DFT results

## Cl8 Ge2 Sn1 Zn1 in P$\bar{1}$, No. 2
r2SCAN+rVV10 results
hull distance: 72 meV atom⁻¹
E$_{coh}$: 3.05 eV atom⁻¹
theoretical density: 3.26 g/cm3
formation energy with SOC: -1.067 eV atom⁻¹